- Re5 W1 Zr3 (11-26) surface in #148: r2SCAN E<sub>vac</sub> − E<sub>F</sub> 4.05 eV